Simulation summary

formula; case; method; remark; result
reaction Co(Me-amd)2* + H* → Co(Me-amd)* + HMe-amd* on Si-terminated CoSi2(111) precovered with 8.1 H per nm²; 1.49 nm² cell, HMe-amd: N,N'-dimethylacetamidine, Me-amd: N,N'-dimethylacetamidinate; RPBE//rev-vdW-DF2; "it may split as it lands; the layer has a lower arrangement that the search missed"; activation barrier with respect to the separately adsorbed reactants 1.26 eV
surface step CCHCHCHCC* + O* → CCCHCHCC* + OH* on the (100) face of iridium; -; RPBE//rev-vdW-DF2; -; activation barrier with respect to the separately adsorbed reactants 1.51 eV
the reaction Ta((CH3)3CN)(N(CH3)2)(NH)* + H* → Ta((CH3)3CN)(NH)* + HN(CH3)2* on N-terminated ε-TaN(10-11); -; RPBE//rev-vdW-DF2; "the saddle is only one stage's, and another may be higher; DFT didn't follow the whole path"; activation barrier with respect to the separately adsorbed reactants 2.43 eV
CH3OH* + Cl* → CH3O* + HCl* on Ru(0001) (5.9 Cl/nm² precoverage); lateral cell area: 1.02 nm²; rev-vdW-DF2; "this method missed its lab check on clean surfaces' barriers; the saddle has no imaginary mode on a rigid slab; the barrier may be too low, as DFT didn't follow the whole path; DFT didn't follow the whole path; the saddle is mainly another motion than the bond's breaking"; "activation barrier with respect to the separately adsorbed reactants 1.61 eV; reverse activation barrier from the separately adsorbed products 0.57 eV"
the reaction CH3C(O)O* + O* → CH2C(O)O* + OH* on Rh(100); -; r2SCAN+rVV10//rev-vdW-DF2; the same calculation in rev-vdW-DF2 missed its lab check; activation barrier with respect to the separately adsorbed reactants 0.92 eV
reaction ZrI* + H* → Zr* + HI* on Si-terminated ZrSi2(021) (axes c < a < b); -; RPBE//rev-vdW-DF2; "the path's real top is probably higher; probably too high; only an estimate, as no saddle converged; the top lies below the separated reactants or products"; activation barrier with respect to the separately adsorbed reactants 2.45 eV